DFT results

Mg3ZnO4 [R-3m]
functional: PET-OMat-S+D3(BJ) (machine-learned potential)
C$_{44}$: 88.84 GPa
VRH Poisson's ratio: 0.243
longitudinal acoustic velocity (polycrystalline average): 8.302 km/s
v$_{t}$ (polycrystal): 4.835 km/s
Debye temperature Θ$_{D}$ from the average sound velocity: 754.1 K